Calculated properties

[r2SCAN+rVV10//rev-vdW-DF2] Magnéli phase Ti₇O₁₃ (remark: has imaginary modes; open d shells are described poorly without a U; only collinear orders in a small cell were searched): total magnetization per formula unit = 2 μ_B, largest local moment = 0.34 μ_B